First-principles data

Calculations on SrSc2(SeO3)4 (P-1) with r2SCAN yield an EFG Vzz (Sr) of -5.98 ×10²¹ V/m², a ηQ(Sr) of 0.89, a Sr NQCC (absolute value) of 44.1 MHz and a frequency of the uppermost Sr NQR line of 6.86 MHz.
With r2SCAN, we obtain for Mg4Pd2InGa (P-6m2) a bulk resistivity times mean free path along the axis where the product is largest of 21.2 ×10⁻¹⁶ Ω m².
With r2SCAN+rVV10, we obtain for C9H11NO5S (P21) a n(N 2p) per atom summed over filled states of 3.9, a DOS-weighted average of E − E_VBM over occupied N 2p states of -6.98 eV, a n(S 3p) per atom summed over filled states of 1.5 and a DOS-weighted average of E − E_VBM over occupied S 3p states of -6.32 eV.
With HSE06, we obtain for CsNdHgSe3 (Cmcm) (remark: 4f levels left out) a calculated electronic band gap of 2.27 eV.